Calculations on MoSiC2 (space group P3m1) (at 16 GPa) with DFT (PBEsol) yield a volumetric change of -6.058 %.
Calculations on scheelite strontium tungstate (space group I41/a) (P = 8 GPa) with DFT (PBE) yield a volumetric change of -9.567 %.
With DFT (PBE), we obtain for N2 Pb1 Ti1 (space group R-3m) (P = 2 GPa) a volumetric change of -1.247 %.
Calculations on P2 Pb1 Si1 (space group P3m1) (P = 2 GPa) with PBE+D3(BJ) yield a volumetric change of -5.278 %.
With DFT (PBEsol), we obtain for TiS2 (space group I-42d) (at 1.5 GPa) a volumetric change of -7.717 %.
Calculations on Pb2 S2 Te1 Zn1 (space group I4mm) (P = 1.5 GPa) with DFT (PBE) yield a volumetric change of -3.620 %.
Calculations on Bi1 Ge1 In1 Te4 (space group I-4m2) (P = 2 GPa) with DFT (PBE) yield a volumetric change of -4.661 %.
With PBE+D3(BJ), we obtain for 3R-tungsten diselenide (P = 3 GPa) a volumetric change of -4.732 %.